Calculated properties

Cs2Te3 in Cmc21, (110) surface, 20.6 Å film by HSE06@PBE → electron affinity (EA) 3.1 eV
BeGeN₂, slab cut parallel to the (110) plane, ~7 Å thick, indexed on the ordered crystal's axes by GGA-PBEsol → ionization energy 5.9 eV
Ba₂Pt₂Al (112̄0) surface in R3̄m, rhombohedral, 4.4 Å slab by HSE → calculated electronic band gap 0.0 eV
Au₈Ga₂Sb in C2/m, monoclinic by r²SCAN → atomic volume 19 A^3/atom
Y2PdGe in Amm2, (010) surface, 3.9 Å film by HSE (remark: doubtful: it includes the strain energy of another functional's geometry) → specific surface energy 1.3 J m-2
HfCuAl₂ in P4/mmm, tetragonal, neutral Hf monovacancy, 32-atom supercell, referenced to the pure elements by r²SCAN → defect formation enthalpy ΔHf 2.7 eV
TiNb₂Ga₂ in P4/mbm, tetragonal by GGA-PBEsol → electronic density of states near the Fermi level (within about 0.4 eV) 0.753 states/eV per atom
Ba₄PI₅ in P1̄, triclinic, Te on the I site (site 3 of 3), on 1 of 15 sublattice sites by revPBE0 (remark: doubtful: differences from other cells or methods may come from unequal k-meshes, smearings or other settings) → largest local magnetic moment (spin contribution) 0.335 Bohr magnetons